Calculated properties

We ran GLLB-SC on Bi₂Zn₂Mn₃In₄Te₈ in No. 25 and found that its computed offset of the lowest direct bandgap above the fundamental bandgap with the GLLB-SC functional is 0.00 eV.